| Crystal | Case | Functional | Remark | Result |
|---|---|---|---|---|
| the aqueous oxidation of the Ge-H bond of GeH3-H by H2O2 with HF | 3 further explicit waters, etchant at 1 mol/L, its parts already together, one-step oxidation | ωB97M-V/C-PCM//B3LYP-D4 | this method missed its lab check; B3LYP-D4 and ωB97M-V disagree, so the saddle may be misplaced; probably too high, as this functional overestimates saddles with a long O-O bond; ωB97M-V's barriers for Ge and SiGe are far above those from measured etch rates | ΔG‡(25 °C, largest rise from reactants or any earlier minimum) 162.1 kJ mol⁻¹; log10(k_Eyring/s⁻¹) per bond at 25 °C with 1 mol/L pre-associated etchant -15.6 |
| the aqueous cleavage of the Si-Si bond of SiH(SiH3)F-SiH3 (a cluster model of silicon) by NH2O⁻ | 3 further explicit waters, etchant at 1 mol/L, an alternative to the lowest path found, associative path | ωB97M-V/SMD//B3LYP-D4 | this method missed its lab check; rough, as a constrained structure stands in for a saddle | ΔG‡(25 °C, largest rise from reactants or any earlier minimum) 61.0 kJ mol⁻¹ |
| breaking of the Mo-O bond in a cluster model of MoO3, MoO2(OH)-OMoO2OH, on reaction with HF2⁻ in the aqueous phase | pathway with the entering group first bound to the metal, at 1 M etchant with 4 more explicit waters | r2SCAN-D4/SMD//B3LYP-D4 | this method missed its lab check; the metal has fewer neighbors than in many solids, so may react far more easily than its film; the metal may hold too few waters; ωB97M-V's barriers on metals are below measured ones; forms with a further bridge, which can be much lower, were left out | ΔG‡(25 °C, largest rise from reactants or any earlier minimum) 28.0 kJ mol⁻¹; log10 of the Eyring rate constant per bond (s⁻¹) at 25 °C and 1 M etchant 7.9 |
| Si-N cleavage by F⁻(aq) + NH4⁺(aq) in Si(NHSiH3)(NH2)2-NH2 (SiN cluster model) | 1 M pre-complexed etchant, +3 explicit H2O, associative route | PBE0-D3(BJ)/SMD//B3LYP-D4 | this method missed its lab check; ωB97M-V's Si-N barriers are far below those from measured etch rates | ΔG‡(25 °C, largest rise from reactants or any earlier minimum) 43.0 kJ mol⁻¹; log10(k_Eyring/s⁻¹) per bond at 25 °C with 1 mol/L pre-associated etchant 5.3 |
| breaking of the In-P bond in a cluster model of InP, In(OH)2(H2O)-PH2, on reaction with OH⁻ in the aqueous phase | 2 additional explicit solvent waters, etchant standard state 1 mol/L, alternative (non-minimum) pathway, hydrolytic | ωB97M-V/SMD//B3LYP-D4 | this method missed its lab check; the vibrations don't confirm a saddle; the metal has fewer neighbors than in many solids, so may react far more easily than its film; the metal may hold too few waters; ωB97M-V's barriers on metals are below measured ones | ΔG‡(25 °C, largest rise from reactants or any earlier minimum) 118.6 kJ mol⁻¹ |
| cleavage of the Si–N bond of the silicon nitride cluster model SiF3-N(SiH3)2 by H3PO4 in aqueous solution | plus 4 explicit H2O, etchant conc. 1 M, proceeding associatively | ωB97M-V/C-PCM//B3LYP-D4 | this method missed its lab check; ωB97M-V's Si-N barriers are far below those from measured etch rates | ΔG‡(25 °C, largest rise from reactants or any earlier minimum) 42.7 kJ mol⁻¹; log10 of the Eyring rate constant per bond (s⁻¹) at 25 °C and 1 M etchant 5.3 |
| oxidation of the Ge–Si bond in the SiGe cluster model GeH(SiH3)(OH)-SiH3 by H2SO5 in aqueous solution | 1 mol dm⁻³ preassociated etchant, 3 further water molecules treated explicitly, oxidation in one elementary step | ωB97M-V/C-PCM//B3LYP-D4 | this method missed its lab check; ωB97M-V's barriers for Ge and SiGe are far above those from measured etch rates | ΔG‡(25 °C, largest rise from reactants or any earlier minimum) 86.3 kJ mol⁻¹; log10(k_Eyring/s⁻¹) per bond at 25 °C with 1 mol/L pre-associated etchant -2.3 |
| breaking of the Si-O bond in a cluster model of SiO2, Si(OH)F2-OSi(OH)3, on reaction with H2F3⁻ in the aqueous phase | 3 additional explicit H₂O, etchant at 1 mol L⁻¹, alternative pathway (associative) rather than the lowest found | r2SCAN-D4/SMD//B3LYP-D4 | this method missed its lab check | ΔG‡(25 °C, largest rise from reactants or any earlier minimum) 29.4 kJ mol⁻¹ |
| oxidation of Si(SiH3)3-SiH3 (a cluster analogue of silicon) at its Si-Si linkage by H2O2 plus HF in aqueous media | 3 more explicit waters, c(etchant) = 1 mol/L, etchant preassembled, oxidation in multiple steps | LC-ωPBE-D3(BJ)/SMD//B3LYP-D4 | this method missed its lab check | ΔG‡(25 °C, largest rise from reactants or any earlier minimum) 149.3 kJ mol⁻¹; log10(k_Eyring/s⁻¹) per bond at 25 °C with 1 mol/L pre-associated etchant -13.4 |
| aqueous-phase scission of the zirconium–oxygen bond in Zr(OH)2F-OZr(OH)3 (a molecular model for ZrO2) by H3PO4 | pathway with the entering group first bound to the metal, at 1 M etchant with 3 more explicit waters | LC-ωPBE-D3(BJ)/SMD//B3LYP-D4 | this method missed its lab check; the metal has fewer neighbors than in many solids, so may react far more easily than its film; the metal may hold too few waters; ωB97M-V's barriers on metals are below measured ones; forms with a further bridge, which can be much lower, were left out | Gibbs free energy barrier at 25 °C (largest rise from the reactants or any preceding minimum, including off-path minima) 47.6 kJ mol⁻¹; log10 of the Eyring rate constant per bond (s⁻¹) at 25 °C and 1 M etchant 4.4 |
| aqueous Si–N bond breaking in Si(NH2)F2–N(SiH3)2 (model cluster for silicon nitride) by the HO2⁻ ion without breaking its O–O bond | plus 3 explicit H2O, etchant conc. 1 M, proceeding associatively | r2SCAN-D4/SMD//B3LYP-D4 | this method missed its lab check; probably overstates the barrier, as another protonated group would leave first; ωB97M-V's Si-N barriers are far below those from measured etch rates | ΔG‡(25 °C, largest rise from reactants or any earlier minimum) 48.5 kJ mol⁻¹; log10 of the Eyring rate constant per bond (s⁻¹) at 25 °C and 1 M etchant 4.3 |
| oxidative attack of aqueous ClO⁻ on the Si–Ge bond of the SiH(GeH3)2–GeH3 cluster model of SiGe | with 3 extra water molecules treated explicitly, 1 mol L⁻¹ etchant, oxidation via a multistep mechanism | ωB97M-V/SMD//B3LYP-D4 | this method missed its lab check; only the oxidant's O transfer was searched, and its Cl transfer may be much faster; ωB97M-V's barriers for Ge and SiGe are far above those from measured etch rates | ΔG‡(25 °C, largest rise from reactants or any earlier minimum) 65.6 kJ mol⁻¹; log10 of the Eyring rate constant per bond (s⁻¹) at 25 °C and 1 M etchant 1.3; log k2 (Eyring, per bond, k2 in M⁻¹ s⁻¹, 25 °C, infinite dilution) 1.3 |